Calculated properties

1. Y4PtIn3 in P4/mmm, no. 123: r²SCAN reflectance (450 nm) 55 %, reflectance (550 nm) 52 %, reflectance (633 nm) 52 %, reflectance (650 nm) 51 %
2. Mg4IrCu2 in R-3m, no. 166: r²SCAN reflectance (450 nm) 66 %, reflectance (550 nm) 64 %, reflectance (633 nm) 56 %, reflectance (650 nm) 56 %